Hg2Ca2AsSb [P4mm] by DFT-PBEsol (remark: doubtful: it includes the strain energy of another functional's geometry) => formation energy per atom -0.50 eV atom⁻¹
BaPd2Bi2 [P4/mmm] by LAK (remark: doubtful: it includes the strain energy of another functional's geometry) => formation energy per atom -0.42 eV atom⁻¹